As measured, SrHfO3 (orthorhombic perovskite, Pnma) has a longitudinal speed of sound of 6118 m/s (ceramic, 298 K, 91% dense, ultrasonic pulse-echo), a transverse speed of sound of 3531 m/s (ceramic, 298 K, 91% dense, ultrasonic pulse-echo) and a Debye temperature of 490 K (ceramic, from elastic constants, 91% dense, ultrasonic pulse-echo). With DFT-LDA, we obtain for cubic perovskite strontium hafnate a Poisson's ratio (Hill average) of 0.256, a longitudinal speed of sound in a polycrystal of 6.572 km/s, a transverse speed of sound in a polycrystal of 3.762 km/s and an elastic Debye temperature of 522.6 K.